Simulation summary

RbLiZnSe₂ [I4̄m2, No. 119], As substitutional on Se (As_Se), 1 in 18; CAM-B3LYP; theoretical max. energy gap near E_F 4.157 eV; theoretical energy of the lowest unoccupied state relative to the highest occupied state 4.157 eV; total spin moment per cell 1 μ_B; maximum spin magnetic moment on a single atom 0.446 μ_B
Nb₂AlC MAX phase, Sb substitutional on Al (Sb_Al), 1 in 8; PET-OMAD-S (machine-learned potential); energy of substitution 0.22 eV
Pt₂Cu [P3m1, No. 156]; SOGGA11; density of states N(E) averaged over approximately E_F ± 0.4 eV 0.854 states/eV per atom
Sc₂Co₂Si [P1̄, No. 2]; HISS; density of states N(E) averaged over approximately E_F ± 0.4 eV 0.519 states/eV per atom